Simulation summary

a Zr3In2Al(110) slab (P4/mmm) (thickness t = 6.5 Å) was studied in r2SCAN+SOC, where its near-Fermi-level density of states (DOS, window half-width ≈ 0.2 eV) equals 1.013 states/eV per atom. Within HSE06, a Fe2Pd3Au(110) slab (P4/mmm) (thickness t = 7.7 Å) is found to have a near-Fermi-level density of states (DOS, window half-width ≈ 0.2 eV) of 0.278 states/eV per atom and a largest local magnetic moment (spin contribution) of 3.546 μB. Within r²SCAN, Co2AuCuSn4 (P-3m1) is found to have a near-Fermi-level density of states (DOS, window half-width ≈ 0.2 eV) of 0.565 states/eV per atom. Within r²SCAN, a TaVWSi6(010) slab (Fmm2) (thickness t = 15.8 Å) is found to have a near-Fermi-level density of states (DOS, window half-width ≈ 0.2 eV) of 0.421 states/eV per atom. Ti2NbMo3 (Amm2) was studied in PBEsol, where its near-Fermi-level density of states (DOS, window half-width ≈ 0.2 eV) equals 0.933 states/eV per atom, its Voigt–Reuss–Hill shear modulus equals 66.90 GPa, its isotropic Young's modulus in the Voigt–Reuss–Hill (VRH) scheme equals 180.6 GPa, its Voigt-Reuss-Hill Poisson ratio ν_VRH equals 0.349, its speed of sound (longitudinal, polycrystalline) equals 5.881 km/s and its transverse acoustic velocity vT in polycrystalline form equals 2.829 km/s. Zr4PtGa (I422) was studied in PBEsol, where its near-Fermi-level density of states (DOS, window half-width ≈ 0.2 eV) equals 1.026 states/eV per atom, its Voigt–Reuss–Hill shear modulus equals 27.10 GPa, its isotropic Young's modulus in the Voigt–Reuss–Hill (VRH) scheme equals 76.10 GPa, its c11 equals 180.2 GPa, its c12 equals 111.5 GPa and its c13 equals 111.6 GPa. Within HISS, a Fe5Co3(100) slab (I4/mmm) (thickness t = 4.0 Å) (remark: doubtful: the cells may be in different spin or electronic states, so their differences needn't come from the stated change) is found to have a near-Fermi-level density of states (DOS, window half-width ≈ 0.2 eV) of 0.100 states/eV per atom and a spin polarization around the Fermi energy of 67.01 %. Within r²SCAN, a (001)-oriented slab of Cr2ZrS4 (with a thickness of about 11 Å, orientation given in the ordered crystal's own axes) is found to have a near-Fermi-level density of states (DOS, window half-width ≈ 0.2 eV) of 0.454 states/eV per atom, a spin polarization around the Fermi energy of 46.51 % and a largest local magnetic moment (spin contribution) of 3.292 μB.